First-principles data

Ta on the Al site at the Σ11 (113)[1-10] symmetric tilt grain boundary in L1_2 Al3Sc, one solute per 1.11 nm² of GB, occupying the Al site that is most compressed by r²SCAN (remark: not checked against measurements) => segregation energy relative to a substitutional site in bulk Al3Sc (negative = favorable segregation) 0.19 eV